Simulation summary

Mg$_2$STe (No. 160), (11$\bar{2}$0)-oriented surface, t$_{film}$ = 12.8 Å by PBEsol+SOC -> calculated band gap 1.95 eV
KCaClBr2 (Cmcm), (100) surface, 8.4 Å film by HISS+SOC -> calculated band gap 5.14 eV
ReMo$_2$WSe$_8$ (No. 6), 2D sheet, 2 ML by r2SCAN+D3(BJ)-ATM -> calculated band gap 0.00 eV
CuMoO4-III (P-1) by HSE (remark: not the ground state) -> calculated band gap 2.72 eV
Ni$_2$Co$_{20}$FeMn (No. 38) by HSEsol -> calculated band gap 0.00 eV
NaCsTe (No. 129), (100)-oriented surface, t$_{film}$ = 10.5 Å by HISS -> calculated band gap 2.73 eV
LaSeO$_3$F (No. 2), (100)-oriented surface, t$_{film}$ = 9.2 Å by r²SCAN -> calculated band gap 4.76 eV
calcium nitride (No. 164) by MS2 -> calculated band gap 1.89 eV; vs lab value: Ca3N2 (α, anti-bixbyite, Ia-3): band gap = 1.55 eV
Ta$_3$Zr$_2$Si$_4$ (No. 14) by HSE -> calculated band gap 0.00 eV
TiCrMnAl (F-43m), (110) surface, 8.4 Å film by LDA -> calculated band gap 0.00 eV
EuGa (C2/m), (001) surface, 15.7 Å film by HISS -> calculated band gap 0.00 eV
RbGaP (C2/m), (010) surface, 9.9 Å film by HSE -> calculated band gap 0.96 eV